At the PBEsol on HSE06 geometries level, a substitutional nitrogen impurity at the oxygen site paired with a substitutional nitrogen impurity at the oxygen site in rutile stannic oxide (charge +1, spin 1/2, about C1 symmetry, nucleus: Sn with 5 O at 2.03 to 2.08 Å and 1 N at 2.13 Å, 2.13 Å from the atom with the most spin) (remark: this charge is never the stable one; the isotropic part lacks core polarization) shows an isotropic ¹¹⁹Sn hyperfine coupling a of 329 MHz and an axial ¹¹⁹Sn hyperfine coupling b (A∥ = a + 2b) of 6.60 MHz.